DFT results

crystal & symmetry & case & method & remark & formation energy [eV] \\
\hline
monoclinic La$_3$Ni$_8$Au & No. 8 & neutral lanthanum vacancy ($\mathrm{V_{La}}$) (next to 4 La and 12 Ni), 36-atom host supercell, chemical potentials taken from the elemental phases & HSE & doubtful: it includes the strain energy of another functional's geometry & 1.39 \\
tetragonal Sr$_2$ZnGa$_4$Ge$_3$ & No. 115 & neutral gallium vacancy ($\mathrm{V_{Ga}}$) (site 3 of 3), 30-atom host supercell, chemical potentials taken from the elemental phases & GGA-PBEsol & - & 0.80 \\
monoclinic Na$_2$AcBiSe$_4$ & No. 10 & neutral bismuth on the actinium site ($\mathrm{Bi_{Ac}}$), 32-atom host supercell, chemical potentials taken from the elemental phases & optB86b-vdW & doubtful: it includes the strain energy of another functional's geometry & 3.98 \\
Hf$_2$S$_3$Te & - & neutral hafnium vacancy ($\mathrm{V_{Hf}}$) (4-fold site) in a sheet, 36-atom host supercell, chemical potentials taken from the elemental phases & optB88-vdW & doubtful: it includes the strain energy of another functional's geometry & 6.01 \\